trigonal In₃NAsSb [P3m1, #156], Se_As, 1 in 4 / DFT-PBE / substitution energy E_sub: -0.50 eV
TiZrS2Se2 [P-3m1] / DFT (LDA) / D(E) averaged from about 0.4 eV below to about 0.4 eV above EF: 0.273 states/eV per atom